Simulation summary

At the DFT (r2SCAN) level, Zr-site Sn (SnZr) in m-zirconium oxide (charge 0) (remark: such values missed their lab check, which had only other elements) shows an initial-state Zr 3d binding-energy shift from the perfect crystal (one atom 3.3 Å from the defect's centre) of -0.05 eV, an initial-state Zr 3d binding-energy shift from the perfect crystal (mean over 2 atoms 3.4 Å from the defect's centre) of 0.00 eV, an initial-state Zr 3d binding-energy shift from the perfect crystal (one atom 3.5 Å from the defect's centre, the lower in value of 2 sorts there) of -0.10 eV, an initial-state Zr 3d binding-energy shift from the perfect crystal (mean over 2 atoms 3.5 Å from the defect's centre, the higher in value of 2 sorts there) of -0.01 eV and an initial-state Zr 3d binding-energy shift from the perfect crystal (one atom 3.6 Å from the defect's centre) of -0.08 eV.